Simulation summary

At the HSE06 level, CsRbK2Sr4Bi4 [I4mm, No. 107] (-0.8% isotropic strain within the (001) plane) shows a mean electron effective mass of 0.17 m_e. According to r2SCAN, In4AlP2As3 [R3m, No. 160] has a mean electron effective mass of 0.06 m_e.